When Cs₂P₂S₆ [#71] is calculated with AMSET without the carriers' screening of phonons (r²SCAN's bands fitted to HSE06's, with spin-orbit coupling), the POP share of the total electron scattering rate at 900 K (pure crystal) is 94 %, the thermoelectric power factor (PF) anisotropy ratio, best/worst axis, with electron doping optimised for the best axis (AMSET, T = 900 K) is 4.5, the maximum n-type power factor along the best axis at 900 K (AMSET) is 3.0 μW/(cm K²), the electrical conductivity σ calculated with AMSET for 10¹⁹ cm⁻³ electron doping at 900 K is 1 S/cm and the AMSET-calculated mobility at 900 K for an electron concentration of 10¹⁹ cm⁻³ is 1 cm² V⁻¹ s⁻¹.

When Cu₃Mg₂SbO₆ [#167] is calculated with AMSET without the carriers' screening of phonons (r²SCAN's bands fitted to HSE06's, with spin-orbit coupling), the POP share of the total electron scattering rate at 900 K (pure crystal) is 94 %, the thermoelectric power factor (PF) anisotropy ratio, best/worst axis, with electron doping optimised for the best axis (AMSET, T = 900 K) is 1.2, the maximum n-type power factor along the best axis at 900 K (AMSET) is 5.4 μW/(cm K²), the electrical conductivity σ calculated with AMSET for 10¹⁹ cm⁻³ electron doping at 900 K is 16 S/cm and the AMSET-calculated mobility at 900 K for an electron concentration of 10¹⁹ cm⁻³ is 10 cm² V⁻¹ s⁻¹.

When HgZnS2 [R3m] is calculated with AMSET without the carriers' screening of phonons (r²SCAN's bands fitted to HSE06's, with spin-orbit coupling), the POP share of the total electron scattering rate at 900 K (pure crystal) is 96 %, the thermoelectric power factor (PF) anisotropy ratio, best/worst axis, with electron doping optimised for the best axis (AMSET, T = 900 K) is 1.1, the maximum n-type power factor along the best axis at 900 K (AMSET) is 4.1 μW/(cm K²), the electrical conductivity σ calculated with AMSET for 10¹⁹ cm⁻³ electron doping at 900 K is 78 S/cm and the AMSET-calculated mobility at 900 K for an electron concentration of 10¹⁹ cm⁻³ is 48 cm² V⁻¹ s⁻¹.

We ran DFT (r2SCAN) on Mg₂Ge₂As₃P [#5] (temperature: 900, carriers: electrons, doping: 19) and found that its POP share of the total electron scattering rate at 900 K (pure crystal) is 82 %, its inverse electron lifetime due to polar phonons in the impurity-free crystal at 900 K is 74.9 per ps, its electrical conductivity σ calculated with AMSET for 10¹⁹ cm⁻³ electron doping at 900 K is 41 S/cm, its deformation potential constant E1 for electrons is 4.5 eV, its high-frequency dielectric constant ε∞ used in the AMSET calculation is 9.6 and its total (electronic + ionic) dielectric constant passed to AMSET is 11.7.

We ran AMSET without the carriers' screening of phonons (r²SCAN's bands fitted to HSE06's, with spin-orbit coupling) on orthorhombic perovskite cadmium metastannate and found that its POP share of the total electron scattering rate at 900 K (pure crystal) is 99 %, its thermoelectric power factor (PF) anisotropy ratio, best/worst axis, with electron doping optimised for the best axis (AMSET, T = 900 K) is 1.0, its maximum n-type power factor along the best axis at 900 K (AMSET) is 2.3 μW/(cm K²), its electrical conductivity σ calculated with AMSET for 10¹⁹ cm⁻³ electron doping at 900 K is 30 S/cm and its AMSET-calculated mobility at 900 K for an electron concentration of 10¹⁹ cm⁻³ is 19 cm² V⁻¹ s⁻¹.

We ran AMSET without the carriers' screening of phonons (r²SCAN's bands fitted to HSE06's, with spin-orbit coupling) on NaPt₂Se₃ [#186] and found that its POP share of the total electron scattering rate at 900 K (pure crystal) is 93 %, its thermoelectric power factor (PF) anisotropy ratio, best/worst axis, with electron doping optimised for the best axis (AMSET, T = 900 K) is 32.6, its maximum n-type power factor along the best axis at 900 K (AMSET) is 49.9 μW/(cm K²), its electrical conductivity σ calculated with AMSET for 10¹⁹ cm⁻³ electron doping at 900 K is 30 S/cm and its AMSET-calculated mobility at 900 K for an electron concentration of 10¹⁹ cm⁻³ is 18 cm² V⁻¹ s⁻¹.

When SrBi₂O₆ [#162] is calculated with AMSET without the carriers' screening of phonons (r²SCAN's bands fitted to HSE06's, with spin-orbit coupling), the POP share of the total electron scattering rate at 900 K (pure crystal) is 98 %, the thermoelectric power factor (PF) anisotropy ratio, best/worst axis, with electron doping optimised for the best axis (AMSET, T = 900 K) is 1.7, the maximum n-type power factor along the best axis at 900 K (AMSET) is 2.5 μW/(cm K²), the electrical conductivity σ calculated with AMSET for 10¹⁹ cm⁻³ electron doping at 900 K is 11 S/cm and the AMSET-calculated mobility at 900 K for an electron concentration of 10¹⁹ cm⁻³ is 7 cm² V⁻¹ s⁻¹.

When Cs₂GeSe₃ [#12] is calculated with AMSET without the carriers' screening of phonons (r²SCAN's bands fitted to HSE06's, with spin-orbit coupling), the POP share of the total electron scattering rate at 900 K (pure crystal) is 99 %, the thermoelectric power factor (PF) anisotropy ratio, best/worst axis, with electron doping optimised for the best axis (AMSET, T = 900 K) is 4.6, the maximum n-type power factor along the best axis at 900 K (AMSET) is 0.7 μW/(cm K²), the electrical conductivity σ calculated with AMSET for 10¹⁹ cm⁻³ electron doping at 900 K is 0.00 S/cm and the AMSET-calculated mobility at 900 K for an electron concentration of 10¹⁹ cm⁻³ is 0.0 cm² V⁻¹ s⁻¹.

When ScInO3 [P63cm] is calculated with AMSET without the carriers' screening of phonons (r²SCAN's bands fitted to HSE06's, with spin-orbit coupling), the POP share of the total electron scattering rate at 900 K (pure crystal) is 99 %, the thermoelectric power factor (PF) anisotropy ratio, best/worst axis, with electron doping optimised for the best axis (AMSET, T = 900 K) is 1.1, the maximum n-type power factor along the best axis at 900 K (AMSET) is 2.4 μW/(cm K²), the electrical conductivity σ calculated with AMSET for 10¹⁹ cm⁻³ electron doping at 900 K is 12 S/cm and the AMSET-calculated mobility at 900 K for an electron concentration of 10¹⁹ cm⁻³ is 8 cm² V⁻¹ s⁻¹.

We ran AMSET without the carriers' screening of phonons (r²SCAN's bands fitted to HSE06's, with spin-orbit coupling) on lead metastannate [#148] and found that its POP share of the total electron scattering rate at 900 K (pure crystal) is 89 %, its thermoelectric power factor (PF) anisotropy ratio, best/worst axis, with electron doping optimised for the best axis (AMSET, T = 900 K) is 1.6, its maximum n-type power factor along the best axis at 900 K (AMSET) is 9.8 μW/(cm K²), its electrical conductivity σ calculated with AMSET for 10¹⁹ cm⁻³ electron doping at 900 K is 3 S/cm and its AMSET-calculated mobility at 900 K for an electron concentration of 10¹⁹ cm⁻³ is 2 cm² V⁻¹ s⁻¹.

We ran AMSET without the carriers' screening of phonons (r²SCAN's bands fitted to HSE06's, with spin-orbit coupling) on ordered KTe₀.₅Se₁.₅ [#14] and found that its POP share of the total electron scattering rate at 900 K (pure crystal) is 93 %, its thermoelectric power factor (PF) anisotropy ratio, best/worst axis, with electron doping optimised for the best axis (AMSET, T = 900 K) is 27.2, its maximum n-type power factor along the best axis at 900 K (AMSET) is 6.6 μW/(cm K²), its electrical conductivity σ calculated with AMSET for 10¹⁹ cm⁻³ electron doping at 900 K is 2 S/cm and its AMSET-calculated mobility at 900 K for an electron concentration of 10¹⁹ cm⁻³ is 1 cm² V⁻¹ s⁻¹.

When MgZn2Se3 [Cc] is calculated with AMSET without the carriers' screening of phonons (r²SCAN's bands fitted to HSE06's, with spin-orbit coupling), the POP share of the total electron scattering rate at 900 K (pure crystal) is 96 %, the thermoelectric power factor (PF) anisotropy ratio, best/worst axis, with electron doping optimised for the best axis (AMSET, T = 900 K) is 1.0, the maximum n-type power factor along the best axis at 900 K (AMSET) is 4.5 μW/(cm K²), the electrical conductivity σ calculated with AMSET for 10¹⁹ cm⁻³ electron doping at 900 K is 83 S/cm and the AMSET-calculated mobility at 900 K for an electron concentration of 10¹⁹ cm⁻³ is 52 cm² V⁻¹ s⁻¹.